Au in Im-3m, (110) surface, 9.2 Å film
functional: DFT (LDA)
remark: doubtful: it includes the strain energy of another functional's geometry
surface energy per unit area: 1.19 J m⁻²
experiment: Au (Fm-3m): mean surface energy 1.37 J/m² (measurement temperature uncertain)

Au4Cr in #87, (110) facet, 9.3 Å film
functional: DFT-PBE
surface energy per unit area: 0.99 J m⁻²

Al3CuAg in #156, (11-20) facet, 6.3 Å film
functional: DFT-r2SCAN
surface energy per unit area: 0.94 J m⁻²

B2 ZrRu in Pm-3m, (110) surface, 9.1 Å film
functional: DFT-r2SCAN
surface energy per unit area: 2.29 J m⁻²